Compound & Space group & Case & Method & Result \\
\hline
BeSe0.754S0.246 & F-43m & randomly mixed alloy & r2SCAN meta-GGA & mean Be–S NN distance 2.14 angstrom; mean Be–Se NN distance 2.23 angstrom \\
CrRh2Se4 & C2/m & - & r2SCAN meta-GGA & average volume per atom 19.3 Å³ per atom \\
MgIn2Se2S2 & R-3m & - & r²SCAN+rVV10 & energy of exfoliation 15.6 meV/Å²; E_exf per atom 31 meV/atom; monolayer ionization potential 6.01 eV; electron affinity of the monolayer 4.03 eV \\
La2In & P-6m2 & (10-10) slab, outermost layer 2 La, subsurface LaIn & r2SCAN meta-GGA & vacuum work function 2.83 eV \\